Calculated properties

- Ag$_{2}$AlBa, (11-20)-oriented slab, about 11 Å thick (on the ordered crystal's own axes): GGA-PBEsol work function Φ 3.35 eV
- Cu$_{2}$MnNi(100) in I4/mmm, no. 139, 5.3 Å film: HSE12s work function Φ 4.04 eV
- S$_{2}$Se$_{2}$SnW, substitutional Te on the Se site (2-fold site) in a sheet, 25% Te: r²SCAN (remark: doubtful) work function Φ 5.81 eV
- Fe$_{2}$MnNi(11-20) in P3m1, no. 156, 4.9 Å film: HSE12s work function Φ 3.73 eV
- AlBaGeZn$_{2}$(100) in I4mm, no. 107, 8.9 Å film: GGA-PBEsol work function Φ 3.47 eV
- PtCuGa4 in P4/mmm, (101) surface, 10.1 Å film: r²SCAN work function Φ 4.30 eV
- MoTaW(100) in I4mm, no. 107, 12.7 Å film: GGA-PBEsol work function Φ 4.28 eV
- La$_{4}$Se$_{5}$Y(001) in I4/m, no. 87, 9.0 Å film: HSE06 work function Φ 2.20 eV
- MoAs2 in C2/m, (110) surface, 12.1 Å film: r2SCAN+SOC work function Φ 4.79 eV
- AlMoTi$_{2}$(110) in P4/mmm, no. 123, 9.1 Å film: r²SCAN work function Φ 4.62 eV
- Sc2CoSiGe in C2/m, (001) surface, 8.3 Å film: r²SCAN work function Φ 3.48 eV
- Ag$_{4}$AlAu$_{5}$(110) in P4/mmm, no. 123, 4.2 Å film: GGA-PBEsol work function Φ 4.80 eV
- In$_{8}$Mg(001) in I4/mmm, no. 139, 9.8 Å film: r²SCAN work function Φ 3.97 eV
- CeGa$_{2}$(11-20) in P6/mmm, no. 191, 4.2 Å film: HSE06 work function Φ 3.90 eV
- Cl$_{2}$CuFRb(100) in I4/mcm, no. 140, 14.6 Å film: r2SCAN+D4 work function Φ 6.33 eV
- Au$_{2}$InLa$_{3}$Mg$_{3}$(10-10) in P-62m, no. 189, 13.1 Å film: MS-B86bl work function Φ 2.64 eV
- Ge$_{3}$HfLa(11-20) in P6$_{3}$/mmc, no. 194, 12.8 Å film: GGA-PBEsol work function Φ 4.21 eV
- hexagonal close-packed Sn(10-10), 11.7 Å film: GGA-PBEsol work function Φ 4.17 eV [measured: Sn (hexagonal): work function 4.38 eV (photoelectric effect)]
- Ge$_{4}$HfTi(110) in C2/m, no. 12, 8.9 Å film: HSE06 work function Φ 4.35 eV
- Ca$_{2}$Cu$_{2}$Ga, (100)-oriented slab, about 8 Å thick, with Cd for the outermost Ca: GAM work function Φ 4.22 eV
- CoIr$_{8}$(110) in I4/mmm, no. 139, 11.4 Å film: LDA work function Φ 5.88 eV
- HfMgSc$_{2}$(110) in P4/mmm, no. 123, 11.3 Å film: GGA-PBEsol work function Φ 3.52 eV
- NiAl12 in Im-3, (001) surface, 7.5 Å film: HSE06 work function Φ 4.03 eV
- Co$_{4}$MnNi$_{4}$(100) in I4/mmm, no. 139, 11.1 Å film: HSE06 work function Φ 3.90 eV
- BCPdY(100) in P4/nmm, no. 129, 5.6 Å film: HSE06 work function Φ 3.74 eV
- Co$_{2}$Pt$_{3}$(110) in I4/mmm, no. 139, 5.7 Å film: HSE12s work function Φ 4.93 eV
- B$_{2}$CoLaRu(100) in I-4m2, no. 119, 9.4 Å film: r²SCAN work function Φ 4.00 eV
- AgCa$_{2}$In(110) in Fm-3m, no. 225, 10.5 Å film: HISS work function Φ 3.25 eV
- GaRu$_{4}$Ti$_{5}$(110) in P4/mmm, no. 123, 8.7 Å film: LDA work function Φ 4.45 eV
- GaTi$_{3}$(100) in Pmmn, no. 59, 9.2 Å film: optB88-vdW work function Φ 3.99 eV
- Ba4SrAu5 in P4/mmm, (110) surface, 8.3 Å film: GGA-PBEsol work function Φ 2.53 eV
- AlSr(11-20) in R-3m, no. 166, 6.7 Å film: HSE06 work function Φ 3.11 eV